Simulation summary

Q: What does mBEEF give for the (010) surface of MgHg4STe4 (space group Imm2) (9.1 Å film) (remark: doubtful: it includes the strain energy of another functional's geometry)?
A: The E_surf is 0.1 J/m^2.

Q: What does DFT (PBEsol) give for Al1 Ti2 (space group P-62m, no. 189)?
A: The electronic density of states near the Fermi level (within about 0.2 eV) is 0.715 states/eV per atom.

Q: What does r2SCAN meta-GGA give for a neutral vacancy on the Rh sublattice (V(Rh)) (site 3 of 4) in Mo1 Rh9 Ti2 (space group P4/mmm, no. 123) (vs. pure elements, 48 atoms/cell)?
A: The defect formation enthalpy ΔH_f is 2.9 eV.

Task: estimate the r²SCAN+SOC result for Mo3 Si4 Zr2 (space group P21/c, no. 14).
Answer: electronic density of states near the Fermi level (within about 0.4 eV) 0.545 states/eV per atom

Task: estimate the DFT (PBEsol) result for As1 Cd1 Cs2 K2 P1 (space group R3m, no. 160).
Answer: hole effective mass m_h* harmonically averaged over directions 1.252 m₀, shear modulus (VRH average) 6.30 GPa, modulus of elasticity (Hill average) 16.59 GPa, highest phonon frequency at q = 0 for the cell used in the calculation 333.4 cm-1, Cs2K2CdP2–Cs2K2CdAs2 mixing energy (R-3m endmembers as reference) 0.763 meV per atom and Poisson's ratio from the Hill-averaged bulk and shear moduli 0.316

Task: estimate the optB86b-vdW result for Cd substituting for In (7-fold site) in Pt3In4 (space group R-3m) (1 in 16) (remark: doubtful: it includes the strain energy of another functional's geometry).
Answer: substitution energy E_sub 0.4 eV

Task: estimate the HSE06 hybrid DFT result for Ge incorporated on the Bi sublattice (Ge(Bi)) (next to 6 Hf) in Bi2 Hf3 P2 Ti1 (space group P3m1, no. 156) (1/8 substitution).
Answer: electronic density of states near the Fermi level (within about 0.4 eV) 0.315 states/eV per atom

Q: What does HSE06 hybrid DFT give for Mg1 Pt1 Te1 (space group F-43m, no. 216)?
A: The electronic density of states near the Fermi level (within about 0.4 eV) is 0.109 states/eV per atom.

Task: estimate the r2SCAN meta-GGA result for the (010) surface of BaC2 (space group C2/c) (7.1 Å film) (remark: doubtful: the cells may differ in a second way, such as a distortion that only some of them made, so their differences needn't come from the stated change).
Answer: E_surf 0.7 J/m^2

Q: What does DFT-LDA give for Ca1 Rb2 S3 Se1 Zn2 (space group Cm, no. 8)?
A: The E_form is -1.4 eV per atom.

Q: What does HSE06 hybrid DFT give for CsCl-type RhIn?
A: The electronic density of states near the Fermi level (within about 0.4 eV) is 0.403 states/eV per atom.

Q: What does HSE06 hybrid DFT give for O incorporated on the S sublattice (O(S)) (site 2 of 2) in ordered Mg0.5Zn0.5S (space group Pna21, no. 33) (1/16 substitution) (remark: doubtful: it includes the strain energy of another functional's geometry)?
A: The substitution energy E_sub is -1.2 eV.